r2SCAN-D4/SMD//B3LYP-D4 gives the aqueous cleavage of the B-F bond of [B(OH)2F-F]⁻ by water (helped by HF) (3 further explicit waters, etchant at 1 mol/L, dissociative path) (remark: this method missed its lab check) a Gibbs free energy barrier at 25 °C (largest rise from the reactants or any preceding minimum) of 44.2 kJ mol⁻¹ and a lg(k/s⁻¹) per bond from Eyring theory at 25 °C and c(etchant) = 1 mol/L of 5.1.
LC-ωPBE-D3(BJ)/SMD//B3LYP-D4 gives the aqueous cleavage of the Si-Si bond of SiH-Si across the dimer of a nine-atom cage cut from Si(100) and capped with H (a cluster model of silicon) by HF2⁻ (3 further explicit waters, etchant at 1 mol/L, associative path) (remark: this method missed its lab check) a Gibbs free energy barrier at 25 °C (largest rise from the reactants or any preceding minimum) of 96.7 kJ mol⁻¹ and a lg(k/s⁻¹) per bond from Eyring theory at 25 °C and c(etchant) = 1 mol/L of -4.1.
ωB97M-V/SMD//B3LYP-D4 predicts that the oxidative attack of H2O2 on the Ga–As bond of the GaCl2(H2O)–AsH2 cluster model of GaAs in water (3 additional explicit water molecules, 1 M etchant, stepwise oxidation, alternative to the lowest pathway found) (remark: this method missed its lab check; probably too high, as this functional overestimates saddles with a long O-O bond; the metal has fewer neighbors than in many solids, so may react far more easily than its film; the metal may hold too few waters; ωB97M-V's barriers on metals are below measured ones) has a Gibbs free energy barrier at 25 °C (largest rise from the reactants or any preceding minimum) of 109.3 kJ mol⁻¹.
ωB97M-V/C-PCM//B3LYP-D4 predicts that the aqueous cleavage of the Si-O bond of Si(OSi(OH)3)F2-OSi(OH)3 (a cluster model of SiO2) by OH⁻ (associative pathway, 3 additional explicit waters, etchant concentration 1 mol/L) (remark: this method missed its lab check) has a Gibbs free energy barrier at 25 °C (largest rise from the reactants or any preceding minimum) of 47.6 kJ mol⁻¹ and a lg(k/s⁻¹) per bond from Eyring theory at 25 °C and c(etchant) = 1 mol/L of 4.5.
ωB97M-V/SMD//B3LYP-D4 predicts that the aqueous cleavage of the Si-C bond of Si(OH)3-C2H5 (a cluster model of a low-k film, as made or after a plasma) by OH⁻ (associative pathway, 3 additional explicit waters, etchant concentration 1 mol/L) (remark: this method missed its lab check) has a Gibbs free energy barrier at 25 °C (largest rise from the reactants or any preceding minimum) of 137.4 kJ mol⁻¹, a lg(k/s⁻¹) per bond from Eyring theory at 25 °C and c(etchant) = 1 mol/L of -11.3 and a base-10 logarithm of the second-order rate constant per bond in L/(mol·s) from the Eyring equation at 25 °C and infinite dilution of -11.0.
DLPNO-CCSD(T)/CBS//B3LYP-D4 plus ωB97M-V/SMD solvation predicts that the aqueous cleavage of the Si-H bond of SiHF2-H by water (3 further explicit waters, in pure water, an alternative to the lowest path found, associative path) (remark: this method missed its lab check; rough, as a constrained structure stands in for a saddle) has a Gibbs free energy barrier at 25 °C (largest rise from the reactants or any preceding minimum) of 80.3 kJ mol⁻¹.
DLPNO-CCSD(T)/CBS//B3LYP-D4 plus ωB97M-V/SMD solvation gives the aqueous cleavage of the P-O bond of [PH(O)(OH)-OPH(O)2]⁻ by water (in neat water with 3 additional explicit waters, direct route without adduct formation) (remark: this method missed its lab check) a Gibbs free energy barrier at 25 °C (largest rise from the reactants or any preceding minimum) of 100.1 kJ mol⁻¹ and a log10 of the Eyring rate constant per bond (s⁻¹) in pure water at 25 °C of -4.7.
r2SCAN-D4/SMD//B3LYP-D4 predicts that the aqueous cleavage of the Si-O bond of SiH2(SiH3)-OH (a cluster model of silicon) by HF with H3O⁺ (with 3 extra water molecules treated explicitly, 1 mol L⁻¹ preassembled etchant, via an associative pathway) (remark: this method missed its lab check) has a Gibbs free energy barrier at 25 °C (largest rise from the reactants or any preceding minimum) of 44.5 kJ mol⁻¹ and a log10 of the per-bond transition state theory rate in s⁻¹ at 25 °C with 1 M preformed etchant complex of 5.0.